{"formula": "Al2Ga3In2P7", "sg": "R3m", "case": "Ge at the Al position (site 1 of 2), 16.7% Ge doping", "xc": "DFT (r2SCAN)", "computed gap between filled and empty levels [eV]": 0.000}